BaMg5Hg2 [Immm] by MACE-MPA-0 (machine-learned potential) (remark: without LO-TO splitting) => top zone-centre optical mode 239 1/cm
V5Tl [#65] by PET-MAD-S 1.6 (machine-learned potential) (remark: without LO-TO splitting) => top zone-centre optical mode 292 1/cm